Calculations on interstitial phosphorus in ordered Mg<sub>0.75</sub>Cd<sub>0.25</sub>Te (P-43m) (chemically ordered alloy) with hybrid DFT (HSE06) (remark: the guest may have taken a host atom's site) yield a distance from the P atom to its nearest neighbour, Te (charge +3) of 2.55 Å.